Q: What does DD-PBE0 on HSE06 geometries give for F on O's site next to Sc on Hf's site in monoclinic HfO2 (P21/c) (charge -1, spin 1/2, on the O site with 3 Hf at a mean 2.08 Å, about C1 symmetry, nucleus: Hf with 7 O at 2.04 to 2.24 Å, 3.54 Å from the atom with the most spin) (remark: hardly checked against measurements for such a metal; the orbital term is left out, and may be large; the isotropic part lacks core polarization)?
A: The Hf-177 isotropic HFCC is 11.8 MHz and the dipolar ¹⁷⁷Hf hyperfine coupling constant T (A∥ = a_iso + 2T) is -0.34 MHz.